Task: estimate the r2SCAN-D4//ωB97X-D3(BJ) result for electron-induced heterolytic cleavage of gas-phase ReBr into the Re cation and the Br anion (remark: not checked against measurements; a ground state's spin is unsure).
Answer: thermochemical threshold energy at 0 K 7.19 eV

Task: estimate the PBE0-D3(BJ)//ωB97X-D3(BJ) result for the gas-phase dissociative ionization e⁻ + Rh(EtCp)(C2H4) → Rh(EtCp)⁺ + C2H4 + 2 e⁻ (remark: not checked against measurements).
Answer: thermochemical threshold energy at 0 K 8.19 eV

Task: estimate the r2SCAN-D4//ωB97X-D3(BJ) result for the gas-phase dissociative ionization e⁻ + SiMe3(NMe2) → SiMe3 + NMe2⁺ + 2 e⁻ (remark: not checked against measurements; a ground state's spin is unsure; the ion is taken intact, though it has a lower isomer).
Answer: thermochemical threshold energy at 0 K 12.31 eV

Task: estimate the r2SCAN-D4//ωB97X-D3(BJ) result for the gas-phase ion-pair formation e⁻ + Hf(NHMe)4 → Hf(NHMe)3⁺ + NHMe⁻ + e⁻ (remark: not checked against measurements).
Answer: thermochemical threshold energy at 0 K 9.22 eV

Task: estimate the PBE0-D3(BJ)//ωB97X-D3(BJ) result for dissociative electron capture by gaseous MoF₅ to give MoF₄⁻ and atomic fluorine (remark: not checked against measurements).
Answer: thermochemical threshold energy at 0 K 1.60 eV

Q: What does r2SCAN-D4//ωB97X-D3(BJ) give for the polar dissociation of an isolated GeOBr₂ molecule by electron impact to isomerized GeOBr⁺ and Br⁻ (remark: not checked against measurements)?
A: The thermochemical threshold energy at 0 K is 8.56 eV.

Task: estimate the B2GP-PLYP-D3(BJ)//ωB97X-D3(BJ) result for the O⁻ + RuBr₂⁺ ion-pair channel of gas-phase RuOBr₂ under electron impact (remark: not checked against measurements; a ground state's spin is unsure).
Answer: thermochemical threshold energy at 0 K 12.67 eV

Task: estimate the CCSD(T)//ωB97X-D3(BJ) result for the dissociative (e,2e) reaction of gas-phase AuCl₃ leading to neutral AuCl₂ and the Cl⁺ ion (remark: not checked against measurements).
Answer: thermochemical threshold energy at 0 K 14.21 eV

Q: What does B2GP-PLYP-D3(BJ)//ωB97X-D3(BJ) give for the electron-induced heterolysis PH(NH₂) → PH⁺ + NH₂⁻ in the gas phase (remark: not checked against measurements; a structure keeps a stray imaginary mode)?
A: The thermochemical threshold energy at 0 K is 12.66 eV.

Q: What does ωB97M-V//ωB97X-D3(BJ) give for dissociative electron capture by gaseous SnBrI₂ to give SnBrI⁻ and atomic iodine (remark: not checked against measurements)?
A: The thermochemical threshold energy at 0 K is -0.96 eV.

Task: estimate the PBE0-D3(BJ)//ωB97X-D3(BJ) result for the gas-phase ion-pair formation e⁻ + Ni(C2Me2)(CO)2 → Ni(CO)2⁻ + MeC≡CMe⁺ + e⁻ (C2Me2: 2-butyne) (remark: not checked against measurements; the double hybrid and the other functionals disagree).
Answer: thermochemical threshold energy at 0 K 10.05 eV

Task: estimate the ωB97M-V//ωB97X-D3(BJ) result for the gas-phase ion-pair formation e⁻ + La(OMe)3 → La(OMe)2⁺ + OCH3⁻ + e⁻ (remark: not checked against measurements).
Answer: thermochemical threshold energy at 0 K 7.91 eV

Q: What does B2GP-PLYP-D3(BJ)//ωB97X-D3(BJ) give for the gas-phase dissociative electron attachment e⁻ + MoCp2Cl2 → MoCpCl2⁻ + Cp (remark: not checked against measurements)?
A: The thermochemical threshold energy at 0 K is 1.37 eV.

Q: What does ωB97M-V//ωB97X-D3(BJ) give for the gas-phase dissociative electron attachment e⁻ + LaCl2(OMe) → LaCl(OMe) + Cl⁻ (remark: not checked against measurements)?
A: The thermochemical threshold energy at 0 K is 1.82 eV.

Q: What does ωB97M-V//ωB97X-D3(BJ) give for the electron-induced heterolysis Si(SiH₃)Cl → SiCl⁺ + SiH₃⁻ in the gas phase (remark: not checked against measurements)?
A: The thermochemical threshold energy at 0 K is 8.15 eV.

Q: What does r2SCAN-D4//ωB97X-D3(BJ) give for the gas-phase dissociative electron attachment e⁻ + SnMeI3 → SnMeI2 + I⁻ (remark: not checked against measurements)?
A: The thermochemical threshold energy at 0 K is -0.56 eV.